First-principles data

[r2SCAN] CsCl-type CsF, (211) facet: ionization potential = 5.37 eV
[r2SCAN+rVV10] rhombohedral As4BiLa5 [R-3m]: volume = 30.7 Å³/atom